Calculated properties

| crystal | symmetry | system | functional | remark | result |
|---|---|---|---|---|---|
| the reaction Cu(hfac)2* → Cu(hfac)* + hfac* on Al-terminated θ-CuAl2(001) precovered with 2.7 CH3 per nm² | - | 1.83 nm² cell, hfac: hexafluoroacetylacetonate | r²SCAN+rVV10//rev-vdW-DF2 | the same calculation in rev-vdW-DF2 missed its lab check on clean surfaces' barriers; the saddle has no imaginary mode on a rigid slab; the surface itself rearranges | energy of the transition state relative to the gas-phase reactant -6.29 eV; energy of the transition state less that on the clean surface, both relative to the gas -0.33 eV |
| vacuum-separated Hf$_{0.5}$Zr$_{0.5}$O$_{2}$ (010) slab containing 6 cation planes and constructed from the non-centrosymmetric orthorhombic structure (space group Pca2_1) | - | polar c axis, layer-by-layer Hf/Zr ordering, 1 adsorbed NH$_{3}$ per face per 27 Å² surface unit cell | r²SCAN+rVV10 | not checked against measurements | surface stress along the cell's 5.06 Å edge (positive if tensile) -1.97 N/m; surface stress perpendicular to the cell's 5.06 Å edge (positive if tensile) 0.80 N/m; magnitude of the shear surface stress along the cell's 5.06 Å edge 0.48 N/m |
| β-moly disilicide | - | silver interstitial defect | r2SCAN | may be far off, from a poor partition | Bader charge of the Ag atom (defect charge +1) -1.94 e; Bader charge of the Ag atom (defect charge -1) -0.64 e |
| am-Ga$_{2}$O$_{3}$ | - | O atom (bonded to 3 Ga; 3.53 Å from the defect) at an O vacancy (charge 0; the missing O was bonded to 2 Ga; nearest metals Ga at 1.3 Å, Ga at 1.6 Å, Ga at 3.0 Å, Ga at 3.5 Å and Ga at 3.7 Å) | r2SCAN | such values missed their lab check; a learned potential made the glass; includes a lasting rearrangement of the glass | quadrupole coupling C_Q of ¹⁷O 5.37 MHz; field-gradient asymmetry η 0.08 |
| IGZO | R3m | gold dopant on a gallium site, direction-averaged, ordered cell, neutral charge state, n$_{def}$ = 1×10^20 cm^-3 | HSE06 (partly with r²SCAN force constants) + T-matrix and Boltzmann transport | the same calculation in r2SCAN missed its lab check; the real, disordered material conducts heat much less well | lattice thermal conductivity at 200 K 27.2 W/(m K); lattice thermal conductivity at 400 K 13.3 W/(m K); lattice thermal conductivity at 600 K 9.02 W/(m K) |
| elemental ruthenium | P6$_{3}$/mmc | Sc on Ru's site at the basal ⟨a⟩ edge dislocation, 1/3⟨11-20⟩(0001) slip system, line direction ξ = ⟨1-100⟩, 1 defect per 9.3 Å of line length | PBEsol | - | distance from Sc to its nearest atom (in the bulk) 2.69 Å; Löwdin charge of Sc (in the bulk) 0.22 e |
| Si(nPr)(OMe)3 adsorbed on Mo(110), with half a layer of O in threefold hollows (2×1) | - | coverage 0.55 per nm², intact | r²SCAN+rVV10 | - | deformation energy of the surface 0.13 eV; deformation energy of the adsorbate 0.32 eV; interaction energy of the deformed adsorbate and surface -2.24 eV; nonlocal dispersion term of the adsorption energy -0.90 eV |
| second intermediate in the aqueous cleavage of the Si-O bond of Si(OH)3-OSn(OH)3 (a cluster model of a silicate of Sn) by H3PO4 | - | 3 further explicit waters, etchant at 1 mol/L, associative path; at this point: adduct | B3LYP-D4/C-PCM | - | Si-O distance (bond to the leaving group) 1.651 Å |